DFT results

Within one-shot HSE06 on r2SCAN+rVV10 orbitals and geometries, an isolated slab with 6 metal-atom layers built from bulk ferroelectric Pca21 ZrO2 in the (010) orientation (P ∥ c, 3 H2O(ads) per face, 27 Å² cell) (remark: not checked against measurements) is found to have a relative energy (references: bulk monoclinic P21/c and free H2O, 0 K) of -27.6 meV per cation and a relative energy of the parent bulk polymorph, referenced to bulk monoclinic P21/c of 62.4 meV per cation.
Within LDA on r2SCAN+rVV10 geometries, a free-standing (100) film of 8 cation layers cut from tetragonal (P42/nmc) HfO2 (indexed on a 3.6 × 3.6 × 5.2 Å cell, with 1 H2O taken up on each face per 37 Å² cell) (remark: not checked against measurements; it may have no barrier to the lower form; only metastable) is found to have a relative energy (references: bulk monoclinic P21/c and free H2O, 0 K) of 334.8 meV per cation.